Simulation summary

Within optB88-vdW//rev-vdW-DF2, the reaction MoOCl4(g) + 2 chd(g) → Mo(s) + 2 C6H6(g) + 1/2 O2(g) + 4 HCl(g) (chd: 1,3-cyclohexadiene) (remark: this method missed its lab check, putting depositions too far uphill) is found to have a ΔEel for the reaction of 3.09 eV, a ΔG_rxn (200 °C, each gas at 1 bar) of 0.54 eV, a ΔG_rxn (300 °C, each gas at 1 bar) of 0.09 eV and a ΔG_rxn (400 °C, each gas at 1 bar) of -0.36 eV.